{"compound": "CuCrP2Se6", "space_group": "C2, no. 5", "method": "r2SCAN+rVV10 and PBEsol+U", "ν of the strongest IR band [cm^-1]": 433, "integrated intensity of the strongest infrared absorption band [km/mol]": 375, "total infrared intensity [km/mol]": 1232, "largest ωLO among the polar modes [cm^-1]": 490}
{"compound": "Sr2MgGe2O7", "space_group": "P-421m", "method": "DFT-r2SCAN", "remark": "without LO-TO splitting", "highest Γ-point phonon frequency [cm^-1]": 861}
{"compound": "MgAgSb", "space_group": "I-4c2", "method": "DFT-r2SCAN", "largest ωLO among the polar modes [cm^-1]": 246}
{"compound": "chalcopyrite AgGaS2", "space_group": "I-42d", "method": "DFT-r2SCAN", "Frohlich mass (hole) [m₀]": 0.83, "Frohlich mass (electron) [m₀]": 0.18}
{"compound": "PbP7", "space_group": "P21/c, no. 14", "method": "DFT-r2SCAN", "clamped-ion dielectric permittivity ε(∞)": 11.9, "ionic contribution to the dielectric constant": 9.26, "index of refraction (n)": 3.45, "linear birefringence": 0.199, "sub-bandgap reflectance": 0.303, "high-frequency polarizability α∞ [Å³ per formula unit]": 33.7}
{"compound": "AgTeO3", "space_group": "P21/m, no. 11", "method": "DFT-r2SCAN", "mean Ag on-site force constant [N/m]": 51, "mean Te on-site force constant [N/m]": 516, "mean O on-site force constant [N/m]": 198}
{"compound": "BaRh2Si9", "space_group": "C2/c, no. 15", "system": "n-type carriers", "method": "r2SCAN+SOC", "remark": "The undoped crystal's own electrons and holes change the coefficient by 10 μV/K or more up to 10¹⁹ per cm³ at 300 K, up to 10²⁰ at 600 K and up to 10²⁰ at 900 K, and the second set's often at heavier doping and lower temperature too. Those values, of which some even have their sign reversed, hang on the gap, and on giving electrons and holes the same relaxation time. HSE06 gives these bands a gap of 0.33 eV", "S at carrier concentration 1e+18 cm⁻³ and T = 600 K [μV/K]": 90, "S at carrier concentration 1e+19 cm⁻³ and T = 600 K [μV/K]": 48, "S at carrier concentration 1e+20 cm⁻³ and T = 600 K [μV/K]": -149, "S at carrier concentration 1e+21 cm⁻³ and T = 600 K [μV/K]": -47}
{"compound": "ZnWO4", "space_group": "P21/c, no. 14", "method": "r2SCAN+SOC", "remark": "The undoped crystal's own electrons and holes change the coefficient by 10 μV/K or more up to 10¹⁸ per cm³ at 900 K, and the second set's often at heavier doping and lower temperature too. Those values hang on the gap, and on giving electrons and holes the same relaxation time. r2SCAN usually makes a gap too narrow. HSE06 gives these bands a gap of 2.03 eV", "intrinsic carrier concentration at 600 K [per cm³]": 1.8e+15, "intrinsic carrier concentration at 900 K [per cm³]": 1.3e+17}